DFT results

formula & space group & system & functional & result \\
\hline
AuGeN & P2_1/m, #11 & - & r2SCAN & volume 15.6 Å³ per atom \\
CoPd5Te & P4/mmm, #123 & double counting: fixed, bands: pbesol, kelvin: 600 & PBEsol+DMFT at 600 K with a fixed double counting & magnetic ions' share of the states at the poorer edge of the gap by DMFT, taken as 0 if there is no gap or a wide band sets it 0.00 % \\
Ni2InGaO5 & P6_3/mmc, #194 & - & r2SCAN+U & calculated band gap 1.40 eV \\
TiNb5C4 & C2/m, #12 & - & PBEsol+DMFT at 600 K with a fixed double counting, paramagnetic & paramagnet's gap by DMFT 0.0 eV; mass enhancement by DMFT 1.10; electronic heat capacity coefficient γ by DMFT, per formula unit 12.2 mJ/(mol K²); largest instantaneous local moment along one axis by DMFT 1.69 μB; paramagnet's largest lasting local moment along one axis by DMFT 0.10 μB \\
LaYIrO5 & Pnma, #62 & - & r2SCAN & density 7.15 g/cm³; energy above competing phases 171 meV/atom; cohesive energy 6.25 eV/atom; states at Fermi level 0.24 per eV per atom \\
ScNiAl2 (041) surface & Cmcm, #63 & spin-restricted & r2SCAN & surface energy 1.75 J/m² \\
Fr2Te & Fm-3m, #225 & - & r2SCAN+rVV10 & calculated gap's slope with the logarithm of the volume -0.92 eV; gap's slope with pressure 78.9 meV per GPa; calculated least direct gap's slope with the logarithm of the volume -2.48 eV \\
CrAuAl2 & Cmmm, #65 & - & r2SCAN & net magnetic moment 0.00 μB per atom \\
Li6LaAs3 & Pnma & - & r2SCAN & formation energy -1.00 eV per atom \\
In2Al & P-3 & - & r2SCAN & net magnetic moment 0.00 μB per atom \\
SrZnNiO3 & Cmcm, #63 & - & r2SCAN+U & formation energy -1.85 eV per atom \\
SnMo2O8 & C2/m & no spin & r2SCAN+U & formation energy -1.88 eV per atom \\
Ti3AlN & Cmcm & - & r2SCAN & shear modulus 110 GPa; Young's modulus 268 GPa \\
Ge2MoN4 & Imma, #74 & - & r2SCAN & largest atomic moment 0.73 μB; magnetisation 0.00 T; size of the spin polarisation at Fermi level 0.00 %; lead of parallel spins over the best other order -51 meV per magnetic atom \\
MgMn2MoO6 & P-1, #2 & - & r2SCAN+U & formation energy -2.19 eV per atom \\
La2YCuO5 & P-6m2, #187 & - & r2SCAN & net magnetic moment 0.00 μB per atom \\
ZrNbMoN5 & Pnma, #62 & - & r2SCAN & formation energy -0.99 eV per atom \\
MnFe3F12 & C2/c, #15 & - & r2SCAN+U & shear modulus 31 GPa; Young's modulus 68 GPa \\
Bi3SbTe6 & R-3m & - & r2SCAN+rVV10 & formation energy -0.23 eV per atom \\
MoCoP2 & P6_3/mmc, #194 & - & r2SCAN & net magnetic moment 0.00 μB per atom \\
MnFeO2(OH) & P-3m1, #164 & - & r2SCAN+U+rVV10 & density 4.32 g/cm³; energy above competing phases 56 meV/atom \\
LaRhAl4Si2 & P4/mmm & - & derived from the RPA on formation and cohesion (on r2SCAN's orbitals) & heat of formation per weight by the RPA 1.202 kJ/g \\
Mn2NiGe & I-4m2, #119 & - & r2SCAN & volume 12.9 Å³ per atom \\
Sc2GeSe5 & Pmm2, #25 & - & r2SCAN+rVV10 & net magnetic moment 0.00 μB per atom \\